compound; system; functional; remark; total ionization cross section at an incident electron energy of 70 eV [Å²]; total ionization cross section at an incident electron energy of 100 eV [Å²]; total ionization cross section at an incident electron energy of 200 eV [Å²]; total ionization cross section at an incident electron energy of 500 eV [Å²]; total ionization cross section at an incident electron energy of 1000 eV [Å²]
gaseous GeCl2(OEt); name: dichloro(ethoxo)germanium; binary-encounter-Bethe (BEB) theory on G0W0 levels//ωB97X-D3(BJ); not checked against measurements; 17.4; 16.8; 13.2; 7.63; 4.60
gaseous Co(acac)3; name: tris(acetylacetonato)cobalt; binary-encounter-Bethe (BEB) theory on G0W0 levels//ωB97X-D3(BJ); not checked against measurements; 52.3; 52.1; 43.1; 26.2; 16.2
gaseous SiBr3; name: tribromosilyl radical; binary-encounter-Bethe (BEB) theory on G0W0 levels//ωB97X-D3(BJ); not checked against measurements; 15.8; 14.6; 10.8; 5.96; 3.53
gaseous PH2Ph; name: phenylphosphine; binary-encounter-Bethe (BEB) theory on G0W0 levels//ωB97X-D3(BJ); not checked against measurements; 18.5; 17.7; 13.7; 7.86; 4.73
gaseous MoCl3Br2; name: dibromotrichloromolybdenum; binary-encounter-Bethe (BEB) theory on G0W0 levels//ωB97X-D3(BJ); not checked against measurements; 23.8; 22.5; 17.2; 9.79; 5.86
gaseous GaMe3; name: trimethylgallium (TMGa); binary-encounter-Bethe (BEB) theory on G0W0 levels//ωB97X-D3(BJ); not checked against measurements; 13.2; 12.8; 10.2; 6.18; 3.84
gaseous Si(NMe2)3(OMe); name: tris(dimethylamino)(methoxy)silane; binary-encounter-Bethe (BEB) theory on G0W0 levels//ωB97X-D3(BJ); not checked against measurements; 33.9; 33.0; 26.2; 15.4; 9.32
gaseous V(O)Et3; name: triethyloxovanadium; binary-encounter-Bethe (BEB) theory on Hartree-Fock orbitals with an ωB97M-V threshold; not checked against measurements; 21.1; 20.9; 16.9; 10.1; 6.14
gaseous IrCl2(OH); name: dichloro(hydroxo)iridium; binary-encounter-Bethe (BEB) theory on G0W0 levels//ωB97X-D3(BJ); "not checked against measurements; a ground state's spin is unsure"; 15.3; 14.9; 11.9; 7.02; 4.26
gaseous RhBr(CO); name: bromo(carbonyl)rhodium; binary-encounter-Bethe (BEB) theory on G0W0 levels//ωB97X-D3(BJ); not checked against measurements; 13.3; 12.9; 10.4; 6.19; 3.78
gaseous AsO; name: arsenic monoxide; binary-encounter-Bethe (BEB) theory on G0W0 levels//ωB97X-D3(BJ); not checked against measurements; 5.34; 5.17; 4.10; 2.41; 1.46
gaseous ZnCpEt; name: (cyclopentadienyl)(ethyl)zinc; binary-encounter-Bethe (BEB) theory on G0W0 levels//ωB97X-D3(BJ); not checked against measurements; 20.9; 20.5; 16.7; 10.2; 6.33
gaseous NbF2; name: niobium difluoride; binary-encounter-Bethe (BEB) theory on G0W0 levels//ωB97X-D3(BJ); not checked against measurements; 7.44; 7.53; 6.44; 4.05; 2.53
gaseous CuCl(NMe3); name: chloro(trimethylamine)copper; binary-encounter-Bethe (BEB) theory on G0W0 levels//ωB97X-D3(BJ); not checked against measurements; 17.6; 17.8; 15.2; 9.66; 6.09
gaseous mmp; name: 1-methoxy-2-methyl-2-propoxyl radical; binary-encounter-Bethe (BEB) theory on G0W0 levels//ωB97X-D3(BJ); not checked against measurements; 17.1; 17.0; 13.9; 8.28; 5.06
gaseous CBrI3; name: bromotriiodomethane; binary-encounter-Bethe (BEB) theory on G0W0 levels//ωB97X-D3(BJ); not checked against measurements; 22.5; 20.6; 15.0; 8.21; 4.84